GaInAs2, lattice In atom given an initial recoil energy, CuAu-ordered zinc blende structure, bonded to 4 As, 144-atom cell at 0 K, kicked about 3° off [100], 56° from pointing at a bonded neighbour, on a line that passes 1.9 Å from the As atom 4.5 Å ahead, one trajectory after a recoil of 18.8 eV by r2SCAN molecular dynamics => PKA kinetic energy at t = 7.02 fs 18.16 eV, PKA kinetic energy at t = 11.11 fs 17.36 eV, PKA kinetic energy at t = 15.31 fs 16.32 eV, PKA kinetic energy at t = 21.85 fs 14.85 eV, PKA kinetic energy at t = 33.38 fs 13.33 eV, PKA kinetic energy at t = 50.39 fs 12.01 eV
aluminium antimonide (space group F-43m), lattice Sb atom given an initial recoil energy, bonded to 4 Al, 144-atom cell at 0 K, kicked about 3° off [111], 68° from pointing at a bonded neighbour, on a line that passes 2.3 Å from the Al atom 4.6 Å ahead, one trajectory after a recoil of 13.1 eV by r2SCAN molecular dynamics => PKA kinetic energy at t = 863.64 fs 0.11 eV